Ga2SiS (I-42d) by HSE06 with spin-orbit coupling where it matters, at 300 K → density of states effective mass for electrons mde with the HSE06 hybrid functional 0.95 mₑ
Ga2Mg4Ca (No. 136) by PBEsol with the coupling to phonons → Sommerfeld constant γ 15.56 mJ/(mol K²)
Bi5Cu4S10 (C2/m), wavelength: 555, thickness: 200 by GGA-PBEsol → minimum ħω_p over polarizations 0.64 eV, ratio of the second-largest to the largest principal plasma energy 0.83, reflectance (555 nm) 46 %, localized surface plasmon resonance quality factor −ε1/ε2 at 555 nm 0.00, L* colour parameter 73.5, a* 0.00
Cu5Na2Si4O14 (No. 2) by r2SCAN+U → V/N 11.8 Å3/atom
Fe2Ti4As3(140) slab (No. 38) by r²SCAN → work function Φ 3.81 eV
La6N5 (No. 12) by r2SCAN+rVV10 → compression modulus 94 GPa
MnSrO2I (No. 63), temperature: 300, mass of: I, mass: 35.5 by Boltzmann equation in r2SCAN+U, with I's mass set to 35.5 (remark: without scattering by spins) → b-axis lattice thermal conductivity κl at room temperature from Boltzmann transport theory in r2SCAN+U, with one element assigned a different mass 1.49 W m⁻¹ K⁻¹, lattice thermal conductivity along the c axis at room temperature (BTE, r2SCAN+U, one element's mass altered) 9.30 W m⁻¹ K⁻¹
monoclinic NbAlO4 by HSE → HSE06 BTE lattice thermal conductivity κL in the best-conducting direction at room temperature 21.73 W m⁻¹ K⁻¹
LiAlSe2 (I-42d) by r²SCAN → absorption length at 30.4 nm (TDDFT) 367.0 nm, absorption length at 58.4 nm (TDDFT) 32.7 nm, reflectivity at 30.4 nm (TDDFT) 0.13 %, reflectivity at 58.4 nm (TDDFT) 3.9 %, absorption length ratio L_abs(30.4 nm)/L_abs(58.4 nm) 11.2
CaO3 (Aea2) by an independent-particle absorption spectrum (r2SCAN, shifted to HSE06's gap) → calculated absorption onset offset E_onset − Eg 0.46 eV, birefringence Δn at 589 nm 0.061, n(589 nm) 1.71
CaFe2O4-type La2BaO4 by r²SCAN → density ρ 6.34 g/cm³, E_hull (compound itself excluded from the hull) -13 meV atom⁻¹, cohesive energy per atom 6.47 eV atom⁻¹
GaCuSiSe4 (No. 82) by r2SCAN's bands fitted to HSE06's (with spin-orbit coupling) → HSE06+SOC band gap of the bands used 2.54 eV
PrAgAl2 (R-3m), (0001) surface by r²SCAN → work function Φ 2.52 eV
Sn2BeMgP4 (No. 82) by a thermal average over PBEsol's bands (fitted to HSE06's, with spin-orbit coupling) → valence-band conductivity effective mass based on HSE06 bands 0.561 mₑ
Ga5P3Se3 (No. 25) by r2SCAN+rVV10 → modulus of elasticity in shear 38 GPa, elastic modulus (E) 94 GPa
fresnoite-type VBa2Si2O8 by r2SCAN+U → modulus of elasticity in shear 44 GPa, elastic modulus (E) 114 GPa